Computed values

| Compound | Symmetry | System | Functional | Remark | Surface formation energy [J/m2] |
|---|---|---|---|---|---|
| (Se6)(Te3Se3) | R3 | (10-11) surface | r²SCAN+rVV10 | - | 0.2 |
| CsRbSiO₃(001) | C2/m, No. 12 | - | r²SCAN | - | 0.3 |
| PbBi₂Te₂Se₂(001) | Pnma, No. 62 | - | r²SCAN+rVV10 | - | 0.3 |
| Ac₂InGe₂(110) | P4/mbm, No. 127 | - | GGA-PBEsol | - | 0.9 |
| K₃CuSn₂Si₂(010) | Pmmn, No. 59 | - | r²SCAN | - | 0.3 |
| (SF3)(BF4) | I-42m | (001) surface | r²SCAN+rVV10 | - | 0.1 |
| TaMo(131) | Cmmm, No. 65 | - | r²SCAN | - | 2.9 |
| AgCoPtO4 | Imma | (110) surface, no spin | r²SCAN | - | 1.4 |
| TlAg₃In₂S₆(011) | C222, No. 21 | - | r²SCAN+rVV10 | - | 0.5 |
| BaCuAuO₄(100) | C2/m, No. 12 | - | r²SCAN+rVV10 | - | 0.5 |
| RaZrS3 | Pnma | (010) surface | r²SCAN+rVV10 | may be polar | 0.7 |
| Ca₆FeN₅(011) | Pnma, No. 62 | - | r²SCAN | - | 1.0 |
| PrRe₂SiC(001) | Cmcm, No. 63 | - | r²SCAN | - | 2.2 |
| K2MgS2 | Ibam | (010) surface | r²SCAN | - | 0.2 |
| Na₂InAlGe₄(010) | Cc, No. 9 | - | r²SCAN+rVV10 | - | 0.8 |
| MoAl₂(112̄1) | P6₂22, No. 180 | - | r²SCAN | - | 1.6 |
| MoTc₄Si₃(321) | I4/mcm, No. 140 | - | r²SCAN | - | 2.5 |
| LuBi₃O₆(111) | Pc, No. 7 | - | r²SCAN | - | 0.6 |
| HgSnAs₂(100) | I4̄2d, No. 122 | - | r²SCAN | perhaps lowered by a distortion | 0.4 |
| Te₈S(100) | C2, No. 5 | - | r²SCAN | - | 0.1 |
| YHF₂(210) | Fm3̄m, No. 225 | - | r²SCAN | perhaps lowered by a distortion | 1.0 |
| GdAu₃O₆(112) | I4₁/a, No. 88 | - | r²SCAN | may be polar | 1.2 |
| HgIn₆Te₄(110) | P1̄, No. 2 | - | r²SCAN+rVV10 | - | 0.4 |
| Pb₃As₄O₉(101̄1) | R3m, No. 160 | - | r²SCAN | may be polar | 0.4 |
| RbIrNbO₆(011) | P2, No. 3 | - | r²SCAN | may be polar | 0.7 |
| NiPtS₂Cl₂(101̄4) | P3̄m1, No. 164 | - | r²SCAN+rVV10 | - | 0.7 |
| ErHg(211) | Pm3̄m, No. 221 | - | r²SCAN | - | 1.1 |
| Pd₃Zn(102) | P4/mmm, No. 123 | - | DFT-LDA | - | 1.8 |
| NaInSb4 | F222 | (120) surface | r²SCAN+rVV10 | may be polar | 0.5 |
| Na₅LiAl₂F₁₂(0001) | R3, No. 146 | - | r²SCAN | - | 0.4 |
| BaSrMgIrO₆(210) | F4̄3m, No. 216 | - | r²SCAN | - | 1.3 |
| CuC2H6SeCl | P21/c | (100) surface, another cut | r²SCAN+rVV10 | - | 0.3 |